{"formula": "monoclinic Fe3Co2", "sg": "C2/m", "xc": "PBE", "shortest distance from Co to its first shell of neighbours [Å]": 2.450, "longest distance from Co to its first shell of neighbours [Å]": 2.476}
{"formula": "monoclinic Fe5Co2Ni3", "sg": "P2/m", "xc": "PBEsol", "shortest distance from Co to its first shell of neighbours [Å]": 2.467, "longest distance from Co to its first shell of neighbours [Å]": 2.502}
{"formula": "arsenopyrite-type cobalt diantimonide", "xc": "PBE", "shortest distance from Co to its first shell of neighbours [Å]": 2.514, "longest distance from Co to its first shell of neighbours [Å]": 2.607}
{"formula": "RuCo2NiSi8", "sg": "P2/m", "xc": "PBE", "shortest distance from Co to its first shell of neighbours [Å]": 2.287, "longest distance from Co to its first shell of neighbours [Å]": 2.353}
{"formula": "monoclinic CoNi3Ge2Si2", "sg": "Pm", "xc": "PBEsol", "shortest distance from Co to its first shell of neighbours [Å]": 2.234, "longest distance from Co to its first shell of neighbours [Å]": 2.853}
{"formula": "Co3Ni2Si10", "sg": "C2/m", "xc": "LDA", "shortest distance from Co to its first shell of neighbours [Å]": 2.262, "longest distance from Co to its first shell of neighbours [Å]": 2.307}
{"formula": "CoPt2Ni", "sg": "Cm", "xc": "PBEsol", "shortest distance from Co to its first shell of neighbours [Å]": 2.566, "longest distance from Co to its first shell of neighbours [Å]": 2.770}
{"formula": "Na2CoRuO4", "sg": "C2/m", "xc": "PBE", "shortest distance from Co to its first shell of neighbours [Å]": 2.087, "longest distance from Co to its first shell of neighbours [Å]": 2.146}
{"formula": "monoclinic Co2Al5", "sg": "C2/m", "xc": "LDA", "shortest distance from Co to its first shell of neighbours [Å]": 2.439, "longest distance from Co to its first shell of neighbours [Å]": 2.670}
{"formula": "RuCo6Ni", "sg": "Pm", "xc": "PBEsol", "shortest distance from Co to its first shell of neighbours [Å]": 2.425, "longest distance from Co to its first shell of neighbours [Å]": 2.536}
{"formula": "monoclinic CoPtNi2Si4", "sg": "Pm", "xc": "r²SCAN", "shortest distance from Co to its first shell of neighbours [Å]": 2.283, "longest distance from Co to its first shell of neighbours [Å]": 2.809}
{"formula": "monoclinic CoPd3GeSi3", "sg": "Pm", "xc": "PBE", "shortest distance from Co to its first shell of neighbours [Å]": 2.320, "longest distance from Co to its first shell of neighbours [Å]": 2.477}
{"formula": "monoclinic CoAu2Cu", "sg": "C2/m", "xc": "PBEsol", "shortest distance from Co to its first shell of neighbours [Å]": 2.659, "longest distance from Co to its first shell of neighbours [Å]": 2.808}
{"formula": "monoclinic CoPdSi2", "sg": "P21", "xc": "PBEsol", "shortest distance from Co to its first shell of neighbours [Å]": 2.344, "longest distance from Co to its first shell of neighbours [Å]": 2.873}
{"formula": "monoclinic NiCoB2", "sg": "P21/m", "xc": "PBEsol", "shortest distance from Co to its first shell of neighbours [Å]": 2.089, "longest distance from Co to its first shell of neighbours [Å]": 2.127}
{"formula": "monoclinic RuCo", "sg": "Cm", "xc": "PBEsol", "shortest distance from Co to its first shell of neighbours [Å]": 2.480, "longest distance from Co to its first shell of neighbours [Å]": 2.634}